Crystal & System & Method & Remark & Result \\
\hline
gaseous SiHCl2⁻ & singlet, anion of: dichlorosilyl radical & ωB97X-D3(BJ) & - & interatomic distance d(Si-H) 1.529 Å; Si–Cl distance (center to ligand) 2.212 Å; bond angle ∠(Cl–Si–Cl) 99 deg; Cl–Si–H interatomic angle 93 deg \\
ferroelectric lithium metaniobate & boron-on-oxygen substitution (BO), using elemental reference phases for the atomic chemical potentials & rev-vdW-DF2 with HSE06 band edges & an unsure finite-size correction; not checked against measurements & formation energy for E$_{F}$ in the middle of the band gap -0.18 eV; thermodynamically stable charge state at E$_{F}$ = E$_{VBM}$ + E$_{g}$/2 5 e \\